Simulation summary

We ran DFT-r2SCAN on an O atom (bonded to 2 In, 1 Ga and 1 Zn; to 1 In, 1 Ga and 1 Zn without the defect; 3.91 Å from the defect) at interstitial H (charge -1; as a hydroxyl; nearest metals Ga at 2.3 Å, Ga at 2.3 Å, Zn at 2.4 Å, Zn at 2.5 Å and In at 3.2 Å) in amorphous InGaZnO4 (cooled at 270 K/ps) (remark: not checked against measurements; a learned potential made the glass; metals trap two of the electrons, and in HSE06 such forms are almost never as stable as charge +1; includes a lasting rearrangement of the glass; without the cell's charged background, about 0.2 eV higher per unit of positive charge; with the core hole its sign may differ) and found that its initial-state oxygen 1s core-electron binding energy minus its mean value in the film without defects is 0.02 eV and its O 1s binding energy shift without final-state effects, relative to the same atom in the absence of the defect is -0.02 eV.